crystal; symmetry; case; theory; remark; result
Co(0001) (clean surface); -; reaction MoF6 → MoF5* + F*, 10 Pa gas pressure, 0.84 nm² cell; transition-state theory on r2SCAN+rVV10; this method missed its lab check on sticking probabilities; "Arrhenius activation energy of the reaction from the adsorbed state (250 °C) 0.34 eV; log10 of the prefactor of the reaction from the adsorbed state in s⁻¹ (250 °C) 12.3; log10 of the rate constant of the reaction from the adsorbed state in s⁻¹ (250 °C) 9.1; log10 of the forward rate per site in s⁻¹, ignoring the reverse reaction (250 °C) 4.2"
gaseous GaMe2I; -; name: iododimethylgallium; r2SCAN-D4//ωB97X-D3(BJ); not checked against measurements; "adiabatic ionization energy 8.70 eV; adiabatic electron affinity 0.74 eV"
clean RuAl(110); -; "surface Ru atom (bonded to 6 Al and 4 Ru, and to O of the adsorbate; 0.1 Å above the adsorbate-free surface's top heavy atom) beside intact adsorbed iPrOH, adsorbed at an areal density of 1.00/nm²"; r2SCAN ΔSCF on r2SCAN+rVV10 geometries; "its lab check passed, but had no case like this; its calibration, in a metal, may not carry over"; core-level Ru 3d5/2 binding energy (from the Fermi level, calibrated to one measured line) 278.79 eV
m-phase HfO2(001) on an amorphous SiO2 layer; -; "Hf atom (bonded to 5 O at 1.89 to 2.20 Å; 1.3 Å into the monoclinic HfO2 from the interface) in a stack"; PBEsol ΔSCF on HSE06 geometries; "atoms' shifts narrowly missed their lab check; one small model of the interface; the frozen core made Hf's shifts 21% too large in test molecules"; "core-level Hf 4f binding-energy shift (relative to the mean line inside the monoclinic HfO2) 0.03 eV; initial-state part of the Hf 4f shift (relative to the mean line inside the monoclinic HfO2) -0.17 eV; final-state (screening) part of the Hf 4f shift (relative to the mean line inside the monoclinic HfO2) 0.20 eV"
PbSnO3 crystallized in a perovskite lattice; -; R3c, cell relaxed at zero pressure, pseudocubic frame with a ≤ b ≤ c; r2SCAN+rVV10; not checked against measurements; "mean bond angle at the anions that join octahedra 161.5 degrees; largest deviation of a cell angle from 90° 0.2 degrees"
gas-phase reaction ZnH(NH2) → Zn(NH2) + H; -; -; a collision-limit estimate on ωB97M-V//PBE0-D3(BJ); not checked against measurements; "log10 of an upper bound on the high-pressure rate constant in s⁻¹ (200 °C) -21.6; log10 of an upper bound on the high-pressure rate constant in s⁻¹ (300 °C) -15.0; log10 of an upper bound on the high-pressure rate constant in s⁻¹ (400 °C) -10.3"
m-HfO2(010) with TiN(001) top and bottom electrodes; -; "N atom (bonded to 5 Ti at 2.06 to 2.15 Å and 1 Y at 2.87 Å; bonded to the added Y; in the electrode's outer plane) at Y on Hf's site (2.8 Å into the monoclinic HfO2(010) from the electrode's outer plane) in a stack"; PBEsol ΔSCF on r2SCAN geometries; "atoms' shifts narrowly missed their lab check; one small model of the interface; the stack has a lower, rebuilt form"; "core-level N 1s binding energy (from the Fermi level, calibrated to one measured line) 397.04 eV; core-level N 1s binding-energy shift (relative to the mean line inside the electrode without the defect) -0.22 eV; initial-state part of the N 1s shift (relative to the mean line inside the electrode without the defect) -0.19 eV; final-state (screening) part of the N 1s shift (relative to the mean line inside the electrode without the defect) -0.03 eV"
wurtzite AlN doped with 41.7% In on the cation sites; -; fully relaxed, single Al28In20N48 SQS; DFT (r2SCAN); the same calculation in r2SCAN+rVV10 missed its lab check; electromechanical coupling kt² 4.8 %
Sc,F-codoped polar orthorhombic HfO2 (Pca2₁) with Sc on 6.25% of cation sites and F on 3.12% of anion sites; -; stress-free, one Hf30Sc2O62F2 SQS, monodomain, 1 = long axis, 3 = polarization direction with fluorite as the nonpolar reference; DFT (r2SCAN); not checked against measurements; "elastic constant C11 380 GPa; elastic constant C22 406 GPa; elastic constant C33 404 GPa; elastic constant C23 131 GPa; elastic constant C13 107 GPa; elastic constant C12 143 GPa"
gas-phase dissociative electron attachment e⁻ + HfCp(OH)3 → Hf(OH)3 + Cp⁻; -; -; B2GP-PLYP-D3(BJ)//ωB97X-D3(BJ); not checked against measurements; thermochemical threshold energy at 0 K 2.41 eV
gaseous Ni(CO)2(PMe3); -; name: dicarbonyl(trimethylphosphine)nickel; binary-encounter-Bethe (BEB) theory on Hartree-Fock orbitals with an ωB97M-V threshold; "not checked against measurements; its ionization threshold is unsure; Hartree-Fock's electronic state may differ from DFT's"; "peak total electron-impact ionization cross section 19.5 Å²; electron energy at the peak of the ionization cross section 90 eV"
non-crystalline In–Ga–Zn oxide with [In]:[Ga]:[Zn] = 2:1:2; -; In atom (bonded to 6 O at 2.10 to 2.36 Å), pristine, quenched model 4; HSE06 on r2SCAN geometries; "such values missed their lab check, which had only other elements; a learned potential made the glass"; quadrupole coupling C_Q of ¹¹⁵In -225 MHz
non-crystalline In–Ga–Zn oxide with [In]:[Ga]:[Zn] = 2:1:1; -; "O atom (bonded to 1 In and 2 Ga; 3.33 Å from the defect) at an O vacancy (charge +2; the missing O was bonded to 2 In and 1 Zn; nearest metals In at 2.5 Å, In at 2.5 Å, Zn at 2.6 Å, Ga at 2.7 Å and Ga at 3.4 Å)"; DFT (r2SCAN); "not checked against measurements; a learned potential made the glass; without the cell's charged background, about 0.2 eV higher per unit of positive charge; with the core hole its sign may differ"; "initial-state O 1s binding-energy shift (relative to its element's mean in the defect-free film) -0.11 eV; initial-state O 1s binding-energy shift (relative to the same atom without the defect) -0.16 eV"
the reaction SiClCH2CHCH2* → CH2CHCH2* + SiCl* on Si-terminated CoSi2(111); -; -; r2SCAN+rVV10//rev-vdW-DF2; not checked against measurements; reaction energy (each species adsorbed separately) -0.20 eV
amorphous InGaZnO4 of low density (5.53 g/cm³); -; Ga atom (bonded to 4 O at 1.82 to 1.90 Å), defect-free, quenched sample 8; r2SCAN with semicore states; "such values missed their lab check; a learned potential made the glass"; quadrupole coupling C_Q of ⁷¹Ga 23.1 MHz
the reaction Ir(CH2CHCH2)3(g) + AlCl3(g) + 3 H2(g) → IrAl(s) + 9/2 C2H4(g) + 3 HCl(g); -; -; ωB97M-V with measured sublimation enthalpies and rev-vdW-DF2's formation energy of the solid; this method missed its lab check; reaction enthalpy at 298 K 1.15 eV
bare W(110) versus amorphous Si3N4 with surface densities of 4.3 nm⁻² NH2 and 4.3 nm⁻² NH; -; "initial uptake of HfCl4 after the inhibitor benzaldehyde (100 Pa; a full layer wherever it stays), p_precursor = 10 Pa"; transition-state theory on rev-vdW-DF2//r2SCAN+rVV10 (no better than guessing on published processes); "this method missed its lab check on sticking probabilities; first steps on ideal surfaces, not a film's selectivity; one patch of a glass that a learned potential made; the limits are for a further step that takes 1 s or no time; the slab has a lower form; this approach missed its lab check on selectivity; uptake on Si3N4 may be too high; uptake on W(110) is rough"; "lower limit of log10 of the uptake rate on W(110) over that on Si3N4 (150 °C) -2.3; lower limit of log10 of the uptake rate on W(110) over that on Si3N4 (250 °C) -5.3; lower limit of log10 of the uptake rate on W(110) over that on Si3N4 (350 °C) -7.3; upper limit of log10 of the uptake rate on W(110) over that on Si3N4 (150 °C) 0.0; upper limit of log10 of the uptake rate on W(110) over that on Si3N4 (250 °C) 0.0; upper limit of log10 of the uptake rate on W(110) over that on Si3N4 (350 °C) 0.0"
SiClI(ads) → SiCl(ads) + I(ads) on Si-terminated PtSi(011) (axes b < a < c); -; -; r2SCAN+rVV10//rev-vdW-DF2; not checked against measurements; reaction energy (each species adsorbed separately) -0.63 eV
BN; F-43m; Cu on B's site, charge -2; PBEsol (partly with r2SCAN force constants) + T-matrix; "not checked against measurements; the defect's scattering is probably a little low; a weak resonance can come from the cell's size; from a small supercell, whose images affect the defect strongly"; resonant phonon-scattering frequency 6.3 THz
polar orthorhombic (Pca21) Hf0.5Zr0.5O2 with Ga on 6.25% of the cation sites, Sc on 6.25% of the cation sites and compensating vacancies on 3.12% of the O sites; -; stress-free, one quasi-random Hf14Zr14Ga2Sc2O62 cell, single domain, axis 1 the long one and 3 along the polarization as counted from fluorite; DFT (PBEsol); "not checked against measurements; a more distorted form of the stress-free polar phase is lower"; "piezoelectric constant d33 -2.9 pm/V; piezoelectric constant d31 -4.2 pm/V; piezoelectric constant d32 -2.5 pm/V; piezoelectric constant d15 -3.6 pm/V; piezoelectric constant d24 8.4 pm/V; piezoelectric constant d33,f of a clamped film (along c) -4.90 pm/V"
the gas-phase dissociative ionization e⁻ + GaMe2(NHMe) → GaMe(NHMe)⁺ + CH3 + 2 e⁻; -; -; PBE0-D3(BJ)//ωB97X-D3(BJ); not checked against measurements; thermochemical threshold energy at 0 K 9.34 eV
vacancy of Hf beside a vacancy of S in free-standing monolayer 1T-HfS2; -; -; dielectric-dependent range-separated hybrid r2SCAN; "one charge is never the lowest in HSE06 (negative U); such values missed their lab check"; "transition level above valence band (0/-1) 2.25 eV; transition level below conduction band (0/-1) 0.80 eV; transition level relative to the vacuum level (0/-1) -5.24 eV; transition level above valence band (-1/-2) 1.73 eV; transition level below conduction band (-1/-2) 1.32 eV; transition level relative to the vacuum level (-1/-2) -5.76 eV"
beta-Si3N4; -; sulfur on the nitrogen site, charge -2, spin 1/2, on the N site with 3 Si at a mean 1.74 Å, about C1 symmetry, nucleus: Si with 4 N at 1.69 to 1.75 Å, 5.46 Å from the atom with the most spin; hybrid DFT (HSE06); "this charge is never the stable one; the isotropic part lacks core polarization"; "principal ²⁹Si hyperfine value (smallest in size) -17.0 MHz; principal ²⁹Si hyperfine value (middle in size) -17.2 MHz; principal ²⁹Si hyperfine value (largest in size) -20.2 MHz"
attack of HF2⁻, accompanied by NH4⁺, that cleaves the Ge–O bond of Ge(OH)3-OGe(OH)3 (a molecular model of GeO2) in water; -; 3 more waters included explicitly, 1 mol dm⁻³ etchant with its components already associated, proceeds associatively; PBE0-D3(BJ)/SMD//B3LYP-D4; "this method missed its lab check; the change with temperature is unreliable"; log10 of the Eyring rate per bond in s⁻¹ (80 °C, 1 mol/L of preassociated etchant) 7.7
InBi; P4/nmm, no. 129; relaxed using the r2SCAN functional; r2SCAN+SOC; without dispersion, so weakly bound layers or chains may lie too far apart; "product ρλ of resistivity and mean free path (constant mean free path, along a) 91.6 ×10⁻¹⁶ Ω m²; product ρλ of resistivity and mean free path (constant mean free path, along c) 165 ×10⁻¹⁶ Ω m²; product ρλ of resistivity and mean free path (constant mean free path, from the conductivity's mean over directions) 108 ×10⁻¹⁶ Ω m²"
ZrO2:Sc (Pca2₁, 6.25% cation-site substitution, 1.56% of O sites vacant for charge balance); -; lattice-matched to the polar phase's (111) plane under 0% biaxial strain, own minimum-energy orientation, cation disorder from a single Zr30Sc2O63 SQS; DFT-LDA; not checked against measurements; energy relative to the polar Pca21 film -0.3 meV per formula unit
iridium adatom on freestanding polycrystalline-type graphene with a 21.8° tilt grain boundary of pentagon-heptagon (5-7) dislocations; -; -; r2SCAN+rVV10; not checked against measurements; barrier to pass through the sheet from where it lands 3.82 eV
GaN(10-10) with adsorbed NH2 (one per top Ga) and H (one per top N); -; reaction NH2* + aniline → NHPh* + NH3 (surface group's replacement), 0.99 nm² supercell; r2SCAN+rVV10; not checked against measurements; "activation barrier (from the adsorbed state) 1.44 eV; transition-state energy (relative to the separated reactants) 0.71 eV; reverse barrier (from the adsorbed products) 1.42 eV; overall barrier (largest rise from any state to a later one, desorption included) 1.44 eV"
OH-terminated α-cristobalite SiO2(101) bearing 4.9 single Si–OH groups per square nanometer; -; F atom (bonded to Si of the surface) of reacted F2 (split into F (on Si) and FHO (with OH from the slab, with no bond to the surface)), adsorbed at an areal density of 0.61/nm²; PBEsol ΔSCF on r2SCAN+rVV10 geometries; "not checked against measurements; other products may be lower"; core-level F 1s binding-energy shift (relative to F bonded to F in gaseous F2) -4.48 eV
zincite (ZnO); -; silver on the zinc site, spin magnetic moments of 1 and 0 μB in charge states 0 and -1, respectively; HSE06 + one-dimensional multiphonon theory; "from an extrapolated curve; near or past the s-wave limit, so it only shows fast capture; depends on where the coupling is taken; such values missed their lab check badly, and real capture can be far faster"; "direct multiphonon capture cross-section at 300 K (hole capture at charge -1) 5.7e-14 cm²; direct multiphonon capture cross-section at 150 K (hole capture at charge -1) 6.6e-14 cm²; direct multiphonon capture cross-section at 450 K (hole capture at charge -1) 6e-14 cm²; direct multiphonon capture coefficient at 300 K (hole capture at charge -1) 5.1e-07 cm³/s; activation energy of the capture cross-section near 300 K (hole capture at charge -1) 0.00 eV"
Ni_Al defect in the topmost plane of the Al-terminated (110) surface of Al3Ti; -; -; BEEF-vdW on rescaled rev-vdW-DF2 geometries; the same calculation in rev-vdW-DF2 missed its lab check on pure metals; "substitution energy (Ni taken from ferromagnetic solid Ni, Al returned to solid Al) 0.46 eV; segregation energy (from the like site 5.4 Å deep, negative if this site is favored) 0.01 eV"
reaction RuO(g) → Ru(g) + O(g); -; -; CCSD(T)//ωB97X-D3(BJ); "not checked against measurements; some of this molecule's thresholds have a large triples correction; an atom's spin-orbit lowering may be too small"; bond dissociation energy at 0 K 4.84 eV